- Nb₃Ti₂Ge₃ (P6₃/mcm, no. 193): PBEsol average volume per atom 15.9 A^3/atom